DFT results

tetragonal ScGa2AlN4 [P-42m, tetragonal], -1.6% biaxial strain in the (100) plane
functional: PBEsol
V/N: 11.7 Å³/atom